DFT results

According to evGW0 from r²SCAN, RuTeSe in P213 has an evGW0 direct band gap of 0.67 eV.
According to evGW0 from r²SCAN, SiC in Pnnm has an evGW0 direct band gap of 4.21 eV. In experiments on SiC (3C, F-43m), the smallest direct gap is 6.0 eV (298 K).
At the evGW0 from r²SCAN level, CaZn3Ti4O12 (calcium zinc titanium oxide) in Im-3 shows an evGW0 direct band gap of 4.35 eV.
According to evGW0 from r²SCAN, Sc3TiRh4SbTe3 in P-43m has an evGW0 direct band gap of 1.26 eV.
According to evGW0 from r²SCAN, TiAs2O5 in P21/c has an evGW0 direct band gap of 6.61 eV.
According to evGW0 from r²SCAN, Hf2TiO6 (hafnium titanium oxide) in P21/c has an evGW0 direct band gap of 5.64 eV.
According to evGW0 from r²SCAN, HfSiO4 in I41/amd has an evGW0 direct band gap of 8.96 eV.
At the evGW0 from r²SCAN level, Mg18GeSe6S13 in R-3 shows an evGW0 direct band gap of 3.97 eV.
According to evGW0 from r²SCAN, Mo3O2S4 in Cm has an evGW0 direct band gap of 1.64 eV.
At the evGW0 from r²SCAN level, Ag2MgSiSe3S in Cm shows an evGW0 direct band gap of 2.42 eV.
At the evGW0 from r²SCAN level, CuGeSiP3 in Cc shows an evGW0 direct band gap of 1.14 eV.
According to evGW0 from r²SCAN, RbMgCl3 (rubidium magnesium chloride) in Pm-3m has an evGW0 direct band gap of 8.63 eV.
At the evGW0 from r²SCAN level, BaSiSe3 in Pnma shows an evGW0 direct band gap of 3.60 eV.
According to evGW0 from r²SCAN, SrCaHf2O6 in P21/m has an evGW0 direct band gap of 6.94 eV.
At the evGW0 from r²SCAN level, CaMgAl4C4 (calcium magnesium aluminum carbide) in P-3m1 shows an evGW0 direct band gap of 2.97 eV.
At the evGW0 from r²SCAN level, ordered Ga0.25Al0.75Sb in Pmn21 shows an evGW0 direct band gap of 1.64 eV.